CH₃CCH on Ru(10-15); optB88-vdW//rev-vdW-DF2 (remark: the same calculation in rev-vdW-DF2 missed its lab check); adsorbate binding energy (negative = attractive): -3.03 eV; formation energy ΔEf with respect to gaseous CH₄ and H₂: 1.74 eV
Hf(OMe)4 adsorbed on dried amorphous SiO2, with strained, exposed Si and 1.4 free OH per nm², coverage 0.69 per nm², intact; RPBE-D3//r²SCAN+rVV10 (remark: the same calculation in r2SCAN+rVV10 missed its lab check; one small patch, and a learned potential made the glass; counts from the monomer, though the vapour can be largely dimers; the surface is metastable, as it has a lower form; at best metastable, as a reacted form is lower in r2SCAN+rVV10); electronic adsorption energy ΔE_ads, exothermic negative: -2.43 eV
CO on a fluorinated rutile SnO₂(110) slab with 4.7 terminal and 4.7 bridging F per square nanometre, coverage 0.78 per nm², intact; HSE06-D3//r²SCAN+rVV10 (remark: not checked against measurements; depends on the slab's thickness); electronic adsorption energy ΔE_ads, exothermic negative: -0.23 eV
Si(nPr)(OMe)3 adsorbed on β-Si3N4(0001) with 6.0 NH2 and 6.0 NH per nm², coverage 0.67 per nm², intact; r²SCAN+rVV10 (remark: not checked against measurements); electronic adsorption energy ΔE_ads, exothermic negative: -0.77 eV
adsorbed HF on Si(111):F with every surface Si site bearing one F, coverage 0.87 per nm², intact; ωB97M-V//r²SCAN+rVV10 (remark: not checked against measurements; an idealized termination); electronic adsorption energy ΔE_ads, exothermic negative: -0.14 eV
AlEt3 adsorbed on 4H-SiC(0001), with one OH on each top Si atom, coverage 1.02 per nm², intact; rev-vdW-DF2//r²SCAN+rVV10 (remark: not checked against measurements; an idealized termination; counts from the monomer, though the vapour can be largely dimers); electronic adsorption energy ΔE_ads, exothermic negative: -0.75 eV
Al(CH₃)₃/Al₃Sc(111) adsorption system (Al/Sc-terminated, precovered with 10.3 Sc atoms nm⁻²), 1.16 nm² cell; optB88-vdW//rev-vdW-DF2 (remark: the same calculation in rev-vdW-DF2 missed its lab check on clean surfaces; the surface itself rearranges; the program warned about an electronic state); adsorbate binding energy (negative = attractive): -2.60 eV; adsorption energy relative to that on the clean surface (positive = destabilized): -1.49 eV
H₂ adsorbed on a (111) iridium surface already carrying 2.5 ethylcyclopentadienyl ligands per square nanometer, 1.61 nm² cell; optB88-vdW//rev-vdW-DF2 (remark: the same calculation in rev-vdW-DF2 missed its lab check on clean surfaces; it may split as it lands); adsorbate binding energy (negative = attractive): -0.09 eV
SiI₄ on the mixed cobalt/silicon-terminated CoSi (100) surface; r²SCAN+rVV10//rev-vdW-DF2 (remark: the same calculation in rev-vdW-DF2 missed its lab check; an adsorbate has partly split; the slab's lower magnetic state isn't used); adsorbate binding energy (negative = attractive): -3.54 eV; energy of formation from HI(g), SiH₄(g) and H₂(g): -6.30 eV
GaMe3 adsorbed on amorphous Si2N2O with 1.7 NH2, 3.4 OH and 3.4 NH per nm², coverage 0.85 per nm², intact; ωB97M-V//r²SCAN+rVV10 (remark: not checked against measurements; one small patch, and a learned potential made the glass; the surface is metastable, as it has a lower form); electronic adsorption energy ΔE_ads, exothermic negative: -0.97 eV
TiBr₄ adsorbed at the bare (0001) face of α-Al₂O₃, coverage 0.73 per nm², intact; ωB97M-V//r²SCAN+rVV10 (remark: not checked against measurements; partly dissociated, with a bond stretched by over 18%); electronic adsorption energy ΔE_ads, exothermic negative: -3.38 eV
SiH₄ precursor or reactant on an unpassivated monoclinic HfO₂(-111) surface, coverage 0.76 per nm², intact; HSE06-D3//r²SCAN+rVV10 (remark: not checked against measurements; at best metastable, as a reacted form is lower in r2SCAN+rVV10); electronic adsorption energy ΔE_ads, exothermic negative: -0.94 eV
Pt(MeCp)Me3 adsorbed on bare Rh(111), coverage 1.01 per nm², intact; rev-vdW-DF2 (remark: the same calculation in r2SCAN+rVV10 missed its lab check; partly dissociated, with a bond stretched by over 18%); electronic adsorption energy ΔE_ads, exothermic negative: -2.26 eV
clean In₀.₅Ga₀.₅As(110) with adsorbed HF, coverage 0.69 per nm², intact; rev-vdW-DF2//r²SCAN+rVV10 (remark: the same calculation in r2SCAN+rVV10 missed its lab check; the alloy is an ordered stand-in); electronic adsorption energy ΔE_ads, exothermic negative: -0.51 eV
RuCp2 adsorbed on GaN(0001), with NH2 on three in four of the top Ga atoms and NH3 on the rest, coverage 0.95 per nm², intact; HSE06-D3//r²SCAN+rVV10 (remark: not checked against measurements; the slab has an unscreened polarization field); electronic adsorption energy ΔE_ads, exothermic negative: -0.57 eV
SiHF₃ adsorbate on the silicon-terminated (111) face of TiSi₂ in the C54 structure; rev-vdW-DF2 (remark: this method missed its lab check; a pose with a barely broken bond is lower; some starts fell apart, so it may be short-lived); adsorbate binding energy (negative = attractive): -0.19 eV; energy of formation from HF(g), SiH₄(g) and H₂(g): -4.10 eV
NbCp(CO)4 adsorbed on Si-terminated NbSi2(10-12); r²SCAN+rVV10//rev-vdW-DF2 (remark: the same calculation in rev-vdW-DF2 missed its lab check; some starts fell apart, so it may be short-lived); adsorbate binding energy (negative = attractive): -1.74 eV; formation energy referenced to solid Nb and gas-phase CH₄, H₂O and H₂: 13.01 eV
CO adsorbed on diamond(100)-(2×1), with one H on each dimer atom, coverage 0.99 per nm², intact; HSE06-D3//r²SCAN+rVV10 (remark: not checked against measurements); electronic adsorption energy ΔE_ads, exothermic negative: -0.12 eV
Mo((CH3)3CN)2(N(CH3)2)2 adsorbed on Mo(110) precovered with 4.6 CN per nm², 1.75 nm² cell; rev-vdW-DF2 (remark: this method missed its lab check on clean surfaces; the surface itself rearranges; the layer rearranges into a higher form than its reference, and a lower one may exist); adsorbate binding energy (negative = attractive): -2.17 eV; adsorption energy relative to that on the clean surface (positive = destabilized): 2.51 eV
adsorbed Si₂H₆ on the Si-terminated (111) surface of CoSi₂ at a preadsorbed Si coverage of 16.1 atoms nm⁻², 1.12 nm² cell; optB88-vdW//rev-vdW-DF2 (remark: the same calculation in rev-vdW-DF2 missed its lab check on clean surfaces); adsorbate binding energy (negative = attractive): -0.42 eV; adsorption energy relative to that on the clean surface (positive = destabilized): 0.01 eV
BuOH adsorbed on bare θ-TaN(0001), ending in Ta, coverage 1.12 per nm², intact; rev-vdW-DF2 (remark: the same calculation in r2SCAN+rVV10 missed its lab check; the surface is metastable, as it has a lower form; at best metastable, as a reacted form is lower in r2SCAN+rVV10); electronic adsorption energy ΔE_ads, exothermic negative: -1.21 eV
SiHCl₃ on CsCl-type RuSi(110) terminated by both Ru and Si; rev-vdW-DF2 (remark: this method missed its lab check; some starts fell apart, so it may be short-lived); adsorbate binding energy (negative = attractive): -0.39 eV; energy of formation from HCl(g), SiH₄(g) and H₂(g): -2.81 eV
EtOH adsorbed on bare TiN(100), coverage 0.86 per nm², intact; RPA@PBEsol//r²SCAN+rVV10 (remark: not checked against measurements); electronic adsorption energy ΔE_ads, exothermic negative: -0.71 eV
N₂/Ge(100) adsorption system, bare p(2×2) substrate with buckled dimers, coverage 0.78 per nm², intact; rev-vdW-DF2//r²SCAN+rVV10 (remark: the same calculation in r2SCAN+rVV10 missed its lab check); electronic adsorption energy ΔE_ads, exothermic negative: -0.13 eV
CH₂NH on Al-terminated Al₃Ta(110); rev-vdW-DF2 (remark: this method missed its lab check); adsorbate binding energy (negative = attractive): -1.58 eV; energy of formation from CH₄(g), NH₃(g) and H₂(g): 0.83 eV